{"compound": "MoO2(acac)2 adsorbed on Mo(321) precovered with 1.2 acac per nm²", "system": "1.67 nm² cell, acac: acetylacetonate", "method": "rev-vdW-DF2", "shortest bond from adsorbate Mo to surface Mo [Å]": 2.64, "shortest bond from adsorbate O to surface Mo [Å]": 1.97, "shortest bond from adsorbate C to surface Mo [Å]": 2.19, "shortest bond from adsorbate H to surface Mo [Å]": 1.99, "longest C-C bond length within the adsorbate [Å]": 1.52, "longest Mo-O bond length within the adsorbate [Å]": 2.20}